Computed values

crystal, case, functional, remark, d_min(N_ads-Zr_surf) [Å], d_min(Ta_ads-O_surf) [Å], "largest Ta-N bond length change, adsorbed minus free molecule [Å]", "largest C-N bond length change, adsorbed minus free molecule [Å]", "largest C-H bond length change, adsorbed minus free molecule [Å]"
Ta(NtBu)(NEt2)3 adsorbed on bare monoclinic ZrO2(-111), "coverage 0.56 per nm², intact", r2SCAN+rVV10, "at best metastable, as a reacted form is lower in r2SCAN+rVV10", 2.33, 2.24, 0.263, 0.029, -0.014